{"compound": "MgYScPt2", "space_group": "I-4m2", "method": "HISS", "average volume per atom [A^3/atom]": 21}